First-principles data

compound, space group, case, method, result
YbPt2Si2, I4/mmm, -, PBEsol, density of states within about 0.2 eV of the Fermi energy 0.532 states/eV per atom
CaCdSe2, P4/mmm, -, r2SCAN, density of states within about 0.2 eV of the Fermi energy 0.084 states/eV per atom
ZrTaSi, I4/mmm, -, HISS, density of states within about 0.2 eV of the Fermi energy 0.305 states/eV per atom
Mn2RhB2, Cmmm, +4.5% shear strain between [010] and [001], vdW-DF-cx, density of states within about 0.2 eV of the Fermi energy 0.694 states/eV per atom; electron spin polarization in an energy window around E_F -11.23 %; largest single-site spin moment (m_max) 2.543 μB